Crystal & System & Theory & Remark & Result \\
\hline
GeSe$_2$ (amorphous) & one CH4 molecule, at the bottleneck of one simulation cell, centered 1.84 Å from the nearest atom of the unperturbed glass, shortest guest–host contact H···Se 2.52 Å & r2SCAN on r2SCAN+rVV10 geometries & not checked against measurements; a learned potential made the glass; the gas only turns or shifts at the saddle; the barrier is only a lower bound for its path; a lower path may be missing & barrier to permeation (highest point of the easiest path through the glass, relative to the free gas) 1.28 eV \\
B-doped silica glass with B/Si = 4/15 (simulated as Si$_{30}$B$_8$O$_{72}$) & one NH3 molecule, at one cell's bottleneck, in a ring of 7 Si, 1 B and 8 O atoms, centred 1.77 Å from the nearest atom of the undisturbed glass, closest contact H to O 2.14 Å & r2SCAN+rVV10 & not checked against measurements; the glass is a bond-switching model; a lower path may be missing & barrier to permeation (highest point of the easiest path through the glass, relative to the free gas) 0.36 eV; barrier to diffusion (highest point of the easiest path through the glass, relative to the lowest site) 1.60 eV; zero-point correction to the barrier to permeation 0.10 eV \\
Hf$_2$Si$_2$O$_5$N$_2$ (amorphous) & one He atom, at one cell's bottleneck, in a ring of 2 Hf, 2 Si, 1 N and 3 O atoms, centred 1.87 Å from the nearest atom of the undisturbed glass, closest contact He to O 2.06 Å & rev-vdW-DF2 on r2SCAN+rVV10 geometries & not checked against measurements; a learned potential made the glass & barrier to permeation (highest point of the easiest path through the glass, relative to the free gas) 1.39 eV; barrier to diffusion (highest point of the easiest path through the glass, relative to the lowest site) 1.44 eV \\
GeS$_2$ (amorphous) & one CO molecule, at one cell's bottleneck, in a ring of 8 Ge and 8 S atoms, centred 2.48 Å from the nearest atom of the undisturbed glass, closest contact O to S 2.95 Å & PBE0-D3(BJ) on r2SCAN+rVV10 geometries & not checked against measurements; a learned potential made the glass & barrier to permeation (highest point of the easiest path through the glass, relative to the free gas) 0.45 eV; barrier to diffusion (highest point of the easiest path through the glass, relative to the lowest site) 0.73 eV \\
MgSiO$_3$ (amorphous) & one Ar atom & rev-vdW-DF2 on r2SCAN+rVV10 geometries & not checked against measurements; a learned potential made the glass; in some cells a lower path may be missing, or one of the path's saddles is unconfirmed, so the barrier may be too low & barrier to permeation (highest point of the easiest path through the glass, relative to the free gas, median over 5 cells) 3.56 eV; barrier to diffusion (highest point of the easiest path through the glass, relative to the lowest site, median over 5 cells) 2.84 eV \\
Sc$_2$O$_3$ (amorphous) & one He atom & rev-vdW-DF2 on r2SCAN+rVV10 geometries & not checked against measurements; a learned potential made the glass; in some cells a lower path may be missing & barrier to permeation (highest point of the easiest path through the glass, relative to the free gas, median over 5 cells) 1.75 eV; barrier to diffusion (highest point of the easiest path through the glass, relative to the lowest site, median over 5 cells) 1.15 eV \\
amorphous Zr2Al2O7 & one N2 molecule, at one cell's bottleneck, in a ring of 3 Al, 2 Zr and 5 O atoms, centred 0.52 Å from the nearest atom of the undisturbed glass, closest contact N to O 2.16 Å & rev-vdW-DF2 on r2SCAN+rVV10 geometries & not checked against measurements; a learned potential made the glass; bonds of the glass change; for the intact gas, which may also react with the glass & barrier to permeation (highest point of the easiest path through the glass, relative to the free gas) 4.36 eV; barrier to diffusion (highest point of the easiest path through the glass, relative to the lowest site) 3.32 eV \\